Simulation summary

## Mg4Ga7AlSn4N16 in I-4, (100) surface
DFT-r2SCAN results
γ_surf: 1.9 J/m2